Simulation summary

formula; space group; functional; formation energy [eV per atom]
BeZn₃Se₄; P4̄3m; r2SCAN+D4; -0.9